With r2SCAN, we obtain for Nb2MoFe [P4/mmm] (remark: metallic, and in good metals electrons carry most of the heat) a Pugh ratio (K/G) of 2.99, a P-wave velocity V<sub>P</sub> of 5.55 km s⁻¹, a speed of sound (transverse waves) of 2.67 km s⁻¹, a v<sub>m</sub> of 3.00 km s⁻¹, a Debye temperature T<sub>D</sub> of 356 K and a κ<sub>min</sub> of 0.96 W m⁻¹ K⁻¹. With r2SCAN, we obtain for Y<sub>5</sub>RuAu<sub>2</sub> [Pbam, no. 55] (remark: metallic, and in good metals electrons carry most of the heat) a Pugh ratio (K/G) of 3.35, a P-wave velocity V<sub>P</sub> of 3.61 km s⁻¹, a speed of sound (transverse waves) of 1.67 km s⁻¹, a v<sub>m</sub> of 1.88 km s⁻¹, a Debye temperature T<sub>D</sub> of 191 K and a κ<sub>min</sub> of 0.45 W m⁻¹ K⁻¹. With r2SCAN, we obtain for TlCoUS3 [Cmcm] a Bader volume averaged over Tl sites of 30.1 Å3, a Bader volume averaged over Co sites of 12.9 Å3, a Bader volume averaged over U sites of 19.3 Å3 and a Bader volume averaged over S sites of 27.1 Å3. Calculations on Mg<sub>2</sub>PdPt [I4/mmm, no. 139] with r2SCAN (remark: metallic, and in good metals electrons carry most of the heat) yield a κ<sub>el</sub> at 300 K from the Wiedemann–Franz relation of 230 W m⁻¹ K⁻¹, a Pugh ratio (K/G) of 2.45, a P-wave velocity V<sub>P</sub> of 4.46 km s⁻¹, a speed of sound (transverse waves) of 2.29 km s⁻¹, a v<sub>m</sub> of 2.57 km s⁻¹, a Debye temperature T<sub>D</sub> of 306 K and a κ<sub>min</sub> of 0.81 W m⁻¹ K⁻¹. Calculations on MgInCl3 [Pnma] with r2SCAN+rVV10 yield a calculated bandgap of 2.25 eV. With r2SCAN+rVV10, we obtain for FrAuNpSe<sub>3</sub> [Cmcm, no. 63] an effective density of states for holes at T = 300 K of 3.7e+19 cm⁻³, a separation of the two highest valence bands in the VBM spin channel of 0.21 eV and a depth of the opposite-spin valence-band top below the VBM of 0.04 eV. Calculations on GdMo2Al4 [I4/mmm] with r2SCAN yield a bare intraband plasma frequency ħω_p of 3.57 eV, a minimum Drude plasma frequency over polarization directions of 3.38 eV, a lowest plasmon excitation energy of 16.89 eV, an absorptance averaged over the solar spectrum in the opaque limit of 46 %, a fraction of daylight transmitted by a 10-nm-thick film of 27 % and a hyperbolic bandwidth of 0.00 eV. Calculations on LuCr4Al8 [I4/mmm] with r2SCAN yield a ρλ product along the least favorable axis of 61.4 ×10⁻¹⁶ Ω m². With r2SCAN+rVV10 shifted to the HSE06 gap, we obtain for Mg<sub>2</sub>TeS [R3m, no. 160] a calculated absorption onset relative to the band gap of 1.06 eV, an E<sub>onset</sub> (direct absorption, α = 10/μm) of 4.50 eV, a 589 nm absorption coefficient due to k-conserving transitions of 0.00 per μm and a maximum theoretical PV efficiency for a 0.5-micrometer-thick absorber (direct absorption only) of 6.2 %. With r2SCAN+U, we obtain for BiFePaO<sub>5</sub> [C2/c, no. 15] a Bader volume averaged over Bi sites of 18.2 Å3, a Bader volume averaged over Fe sites of 12.3 Å3, a Bader volume averaged over Pa sites of 15.8 Å3 and a Bader volume averaged over O sites of 14.2 Å3. With r2SCAN, we obtain for Ca<sub>2</sub>Cu<sub>3</sub>AgGe<sub>4</sub> [P-4m2, no. 115] an elastic stiffness constant C<sub>11</sub> of 118 GPa, an elastic stiffness constant C<sub>12</sub> of 51.5 GPa, an elastic stiffness constant C<sub>13</sub> of 72.0 GPa, an elastic stiffness constant C<sub>33</sub> of 131 GPa, an elastic stiffness constant C<sub>44</sub> of 28.3 GPa and an elastic stiffness constant C<sub>66</sub> of 33.0 GPa. Calculations on Mg<sub>3</sub>HfIn<sub>4</sub> [I4/mmm, no. 139] with r2SCAN (remark: metallic, and in good metals electrons carry most of the heat) yield a Pugh ratio (K/G) of 2.54, a P-wave velocity V<sub>P</sub> of 3.71 km s⁻¹, a speed of sound (transverse waves) of 1.89 km s⁻¹, a v<sub>m</sub> of 2.11 km s⁻¹, a Debye temperature T<sub>D</sub> of 225 K and a κ<sub>min</sub> of 0.53 W m⁻¹ K⁻¹. Calculations on Ba2Zn2Si [C2/m] with r2SCAN yield an average QTAIM charge of Ba of 1.16 e, an average QTAIM charge of Zn of -0.59 e and an average QTAIM charge of Si of -1.15 e. Calculations on K<sub>3</sub>PtP<sub>2</sub> [C2/c, no. 15] with HSE06 yield a calculated band gap including spin-orbit coupling of 0.00 eV. With r2SCAN, we obtain for Sc<sub>2</sub>NiRu<sub>3</sub> [R-3m, no. 166] a NN Ni–Ru separation of 2.54 Å and a NN Sc–Ru separation of 2.97 Å. Calculations on YMg<sub>9</sub>Pd<sub>3</sub> [C2/m, no. 12] with r2SCAN yield an average QTAIM charge of Y of 1.42 e, an average QTAIM charge of Mg of 1.16 e and an average QTAIM charge of Pd of -3.96 e. With r2SCAN, we obtain for Nd<sub>8</sub>CoGa<sub>3</sub> [P6<sub>3</sub>mc, no. 186] (remark: metallic, and in good metals electrons carry most of the heat) a Pugh ratio (K/G) of 2.70, a P-wave velocity V<sub>P</sub> of 3.13 km s⁻¹, a speed of sound (transverse waves) of 1.56 km s⁻¹, a v<sub>m</sub> of 1.75 km s⁻¹, a Debye temperature T<sub>D</sub> of 172 K and a κ<sub>min</sub> of 0.38 W m⁻¹ K⁻¹. Calculations on NdHoGeCl<sub>2</sub> [P3m1, no. 156] with r2SCAN+rVV10 (remark: 4f levels left out) yield an E<sub>hull</sub> of 16 meV/atom and a ρ of 5.57 g/cm3. With r2SCAN, we obtain for C11b Zr<sub>2</sub>Pd an optical dielectric constant (real part, 633 nm) of -7.0 and a dielectric loss factor ε″ at 633 nm wavelength of 28. With r2SCAN+rVV10, we obtain for TaNi<sub>2</sub>Se<sub>3</sub> [P2<sub>1</sub>/m, no. 11] an average QTAIM charge of Ni of 0.09 e, an average QTAIM charge of Ta of 1.64 e and an average QTAIM charge of Se of -0.61 e. With r2SCAN, we obtain for PdAu<sub>2</sub>O<sub>4</sub> [P4/ncc, no. 130] a formation energy of -0.30 eV atom⁻¹. With r2SCAN, we obtain for CsKFe<sub>4</sub>S<sub>6</sub> [Amm2, no. 38] a formation energy of -0.93 eV atom⁻¹. Calculations on BaZnInBi2 [C2/m] with r2SCAN+rVV10 (remark: elastically unstable) yield a ρ of 7.39 g/cm3. Calculations on Ta3Sb2S6 [P63/mcm] with r2SCAN yield an optical dielectric constant (real part, 633 nm) of 8.4 and a dielectric loss factor ε″ at 633 nm wavelength of 12. With r2SCAN+rVV10 shifted to the HSE06 gap, we obtain for CH<sub>6</sub>BeCl<sub>3</sub>P [Pc, no. 7] a RI (long-wavelength limit) of 1.67, a high-frequency dielectric constant ε<sub>∞</sub> of 2.79, a real part of the complex refractive index at 589 nm of 1.69, a birefringence Δn at long wavelengths of 0.011, a Δn(589 nm) of 0.011 and an Abbe no. of 49. With r2SCAN+U, we obtain for CsNpVBr6 [P312] a Bader volume averaged over Cs sites of 40.3 Å3, a Bader volume averaged over Np sites of 22.3 Å3, a Bader volume averaged over V sites of 12.7 Å3 and a Bader volume averaged over Br sites of 40.6 Å3. With r2SCAN, we obtain for CaMg<sub>2</sub>Ag<sub>3</sub> [P4/mmm, no. 123] a shear elastic modulus of 22.0 GPa, a modulus of elasticity of 58.4 GPa, a Poisson's ratio of 0.33, a ρ of 5.61 g/cm3, a bulk modulus (K) of 56.6 GPa and a universal anisotropy factor A<sub>U</sub> of 2.9. Calculations on LaY2Ag [P4mm] with r2SCAN yield a net magnetization of 0.00 μB/atom. With r2SCAN, we obtain for NaTlBaO<sub>3</sub> [C2/c, no. 15] a hole eff. mass (17° from c) of 1.4 mₑ, a hole mass along the b-axis of 4.0 mₑ and a m* of holes at 17° from the normal to (100) of 14 mₑ. Calculations on NH<sub>4</sub>AlI<sub>4</sub> [I4<sub>1</sub>/a, no. 88] with r2SCAN+rVV10 yield a V<sub>zz</sub> at the I nucleus of 47.5 ×10²¹ V/m², a η<sub>Q</sub>(I) of 0.22, an absolute value of eQV_zz/h at the iodine nucleus of 790 MHz and a frequency of the uppermost I NQR line of 235 MHz. With r2SCAN, we obtain for Sc<sub>5</sub>O<sub>6</sub> [C2/m, no. 12] a calculated bandgap of 0.00 eV. Calculations on MgAlON [Pca21] with r2SCAN yield an elastic stiffness constant C<sub>11</sub> of 294 GPa, an elastic stiffness constant C<sub>12</sub> of 110 GPa, an elastic stiffness constant C<sub>13</sub> of 101 GPa, an elastic stiffness constant C<sub>22</sub> of 276 GPa, an elastic stiffness constant C<sub>23</sub> of 96.2 GPa and an elastic stiffness constant C<sub>33</sub> of 267 GPa.